Calculations on the reaction Al(iPr-amd)* → Al* + iPr-amd* on Al-terminated Ni2Al3(10-11) (iPr-amd: N,N'-diisopropylacetamidinate) with rev-vdW-DF2 (remark: this method puts whole depositions too far uphill) yield a reaction energy (each species adsorbed separately) of -0.63 eV.

With r²SCAN, we obtain for cleavage along the (0001) plane of hexagonal TiSi2 (P6_222) (C40 structure, cut between atomic planes 2.19 Å apart, with Ti and Si outermost on both sides) a rigid separation energy (at a rigid opening of 1.05 Å) of 2.589 J/m², a rigid separation energy (at a rigid opening of 1.4 Å) of 3.112 J/m², a rigid separation energy (at a rigid opening of 1.9 Å) of 3.509 J/m², a rigid separation energy (at a rigid opening of 2.6 Å) of 3.696 J/m², a rigid separation energy (at a rigid opening of 3.6 Å) of 3.782 J/m² and a rigid separation energy (rigidly separated, far apart) of 3.809 J/m².

With RPBE on rescaled r²SCAN geometries, we obtain for S trapped at a vacancy of W in WN (Pm-3m) (remark: not checked against measurements; the lowest interstitial has a host atom off its site, which may take a high barrier to reach; in the undisturbed crystal it would dissolve less, bind to vacancies more strongly and perhaps move faster) a log10 of the vacancies per host atom needed to trap half of the S (100 °C) of -46.9, a log10 of the vacancies per host atom needed to trap half of the S (400 °C) of -26.3 and a log10 of the vacancies per host atom needed to trap half of the S (800 °C) of -16.7.

Calculations on the 11 non-hydroxyl O atoms (those within 4 Å of the defect) at interstitial H (charge -1; as a hydroxyl; nearest metals Ga at 2.4 Å, Ga at 2.5 Å, Ga at 2.7 Å, Ga at 2.8 Å and In at 3.2 Å) in amorphous In-Ga mixed oxide with a molar In-to-Ga ratio of 1:2 with r²SCAN (remark: not checked against measurements; a learned potential made the glass; it may ionize in a larger cell; metals trap two of the electrons, and in HSE06 such forms are almost never as stable as charge +1; without the cell's charged background, about 0.2 eV higher per unit of positive charge) yield a mean initial-state O 1s binding-energy shift (relative to the same atoms without the defect) of -0.02 eV.

Calculations on vacancy-assisted indium migration in orthorhombic IrSi (Pnma) (on Si's site, paired with a vacancy of Si, axes b < a < c) with optB86b-vdW on r²SCAN geometries (remark: not checked against measurements; an upper bound; activation energies built on it missed their lab check) yield a migration barrier (along [010]) of 1.45 eV, a upper bound on the migration barrier (within the (001) plane) of 2.33 eV, a upper bound on the migration barrier (in all three dimensions) of 2.47 eV and a top of the highest hop in which the guest moves (above the lowest guest-vacancy pair) of 0.62 eV.

With HISS, we obtain for a regular Si-O bond near the interface of crystalline monoclinic HfO2(001) on amorphous SiO2 (0.6 Å into the amorphous SiO2 from interface 1, total charge 0, reaction: Si-O + NH3 → Si-NH2 + H-O) (remark: one path at one site in one model; the bonds that change differ from those named; not checked against measurements) an energy of the initial state relative to the neutral site alone and NH3 in the gas of -0.05 eV, an energy of the transition state relative to the neutral site alone and NH3 in the gas of 1.77 eV and an energy of the final state relative to the neutral site alone and NH3 in the gas of 0.35 eV.

With r²SCAN+rVV10, we obtain for a polar orthorhombic Hf0.5Zr0.5O2(111) thin film (space group Pca2_1) with iridium (111) top and bottom electrodes shorted together (6 cation planes thick, ordered alloy, fcc Ir strained to fit the film, abrupt single-domain model, polarization counted from cubic fluorite, polarized from bottom to top, with one O vacancy in the outermost layer at the bottom interface, one per 45 Å², neutral cell, planes counted from the interface that the polarization points away from) (remark: not checked against measurements) a defect-induced band shift relative to the Fermi level in cation plane 1 of -0.03 eV, a defect-induced band shift relative to the Fermi level in cation plane 2 of -0.13 eV, a defect-induced band shift relative to the Fermi level in cation plane 3 of -0.08 eV, a defect-induced band shift relative to the Fermi level in cation plane 4 of -0.05 eV, a defect-induced band shift relative to the Fermi level in cation plane 5 of -0.03 eV and a defect-induced band shift relative to the Fermi level in cation plane 6 of -0.01 eV.

With r²SCAN, we obtain for one excess Ir atom in cubic RuSi (Pm-3m) (having taken the site of one Ru, which it pushed off) a Bader charge of Ir of -1.50 e, a magnetic moment of Ir of 0 μB, a relaxation volume of 29.1 Å³, a shortest Ir-Si distance of 2.39 Å and a shortest Ir-Ru distance of 2.53 Å.